* VCrAlC (P-3m1): r²SCAN rigidity modulus 130 GPa, E 308 GPa, Poisson ratio 0.18, ρ 5.08 g/cm³, bulk modulus 162 GPa, universal anisotropy index (5G_V/GR + KV/KR − 6) 0.02 [expt.: VCrAlC (MAX 211, P63/mmc): bulk modulus 219 GPa (anvil cell compression)]
* chromium disulfide (R3m, #160): r²SCAN+rVV10 rigidity modulus 30.1 GPa, E 72.6 GPa, Poisson ratio 0.21, ρ 3.80 g/cm³, bulk modulus 32.5 GPa, universal anisotropy index (5G_V/GR + KV/KR − 6) 4.5
* Sr5N2S2 (C2/m, #12): r²SCAN+rVV10 rigidity modulus 26.8 GPa, E 69.1 GPa, Poisson ratio 0.29, ρ 3.94 g/cm³, bulk modulus 52.5 GPa, universal anisotropy index (5G_V/GR + KV/KR − 6) 1.2
* ZrNiS2 (Pnma, #62): r²SCAN rigidity modulus 56.5 GPa, E 144 GPa, Poisson ratio 0.27, ρ 5.17 g/cm³, bulk modulus 105 GPa, universal anisotropy index (5G_V/GR + KV/KR − 6) 0.15
* PdRh3Si2 (Pmc2_1, #26): r²SCAN rigidity modulus 58.3 GPa, E 161 GPa, Poisson ratio 0.38, ρ 9.67 g/cm³, bulk modulus 208 GPa, universal anisotropy index (5G_V/GR + KV/KR − 6) 1.7
* Cu2InAlSe2S2 (P1): r²SCAN rigidity modulus 29.2 GPa, E 77.1 GPa, Poisson ratio 0.32, ρ 4.78 g/cm³, bulk modulus 72.7 GPa, universal anisotropy index (5G_V/GR + KV/KR − 6) 0.84
* FeYC (P4_2/mmc, #131): r²SCAN rigidity modulus 62.8 GPa, E 160 GPa, Poisson ratio 0.27, ρ 5.43 g/cm³, bulk modulus 117 GPa, universal anisotropy index (5G_V/GR + KV/KR − 6) 1.2
* IrSrGe3 (I4mm, #107): r²SCAN rigidity modulus 46.0 GPa, E 119 GPa, Poisson ratio 0.29, ρ 8.16 g/cm³, bulk modulus 94.5 GPa, universal anisotropy index (5G_V/GR + KV/KR − 6) 0.04
* SrLaB12 (P4/mmm): r²SCAN rigidity modulus 132 GPa, E 313 GPa, Poisson ratio 0.19, ρ 4.09 g/cm³, bulk modulus 168 GPa, universal anisotropy index (5G_V/GR + KV/KR − 6) 1.0
* Cu2YGe2 (I4/mmm, #139): r²SCAN rigidity modulus 61.6 GPa, E 156 GPa, Poisson ratio 0.27, ρ 7.19 g/cm³, bulk modulus 111 GPa, universal anisotropy index (5G_V/GR + KV/KR − 6) 0.10
* CdZnSe2 (R3m): r²SCAN+rVV10 rigidity modulus 20.0 GPa, E 53.9 GPa, Poisson ratio 0.35, ρ 5.51 g/cm³, bulk modulus 58.9 GPa, universal anisotropy index (5G_V/GR + KV/KR − 6) 1.0
* KUO3 (Pm-3m): r²SCAN+U rigidity modulus 71.8 GPa, Poisson ratio 0.29, ρ 6.75 g/cm³, bulk modulus 146 GPa, universal anisotropy index (5G_V/GR + KV/KR − 6) 0.86, K/G 2.03
* Y5Sc (Cm): r²SCAN rigidity modulus 28.6 GPa, E 70.0 GPa, Poisson ratio 0.23, ρ 4.20 g/cm³, bulk modulus 42.5 GPa, universal anisotropy index (5G_V/GR + KV/KR − 6) 0.06
* Ga4Ni6Ca (P-6m2, #187): r²SCAN rigidity modulus 49.8 GPa, E 133 GPa, Poisson ratio 0.34, ρ 7.45 g/cm³, bulk modulus 138 GPa, universal anisotropy index (5G_V/GR + KV/KR − 6) 0.14
* BaPt4Al4 (I4/m): r²SCAN rigidity modulus 34.3 GPa, E 93.5 GPa, Poisson ratio 0.36, ρ 9.58 g/cm³, bulk modulus 114 GPa, universal anisotropy index (5G_V/GR + KV/KR − 6) 1.7
* MnCuAs (Pnma): r²SCAN rigidity modulus 36.5 GPa, E 96.9 GPa, Poisson ratio 0.33, ρ 7.06 g/cm³, bulk modulus 93.3 GPa, universal anisotropy index (5G_V/GR + KV/KR − 6) 0.50